First-principles data

crystal; space group; theory; effective mass of electrons [m_0]
lithium pyrophosphate (Li4P2O7); P2_1/c, #14; r²SCAN; 0.61
Cs3YU2Se6; C2/m; r2SCAN+rVV10; 0.45
KTlCrO4; Cmcm, #63; r²SCAN; 1.10
Pb5ZnGa6S15; Ama2, #40; r²SCAN; 1.40
Rb2LiRhF6; R-3m, #166; r²SCAN; 12.00
FrGdHgS3; Cmcm, #63; r2SCAN+rVV10; 0.35
LiC5H3O4N2·H2O; P1, #1; r2SCAN+rVV10; 3.00
calcium gluconate (C12H22CaO14); C2, #5; r2SCAN+rVV10; 5.70
K3Y3ZrSe8; R-3m; r2SCAN+rVV10; 0.81
CaWBO5; C2/c, #15; r2SCAN+U; 1.90
Li4PmTm3Te8; R-3m, #166; r2SCAN+rVV10; 0.43
BaBeCl4; Pnna, #52; r2SCAN+rVV10; 1.50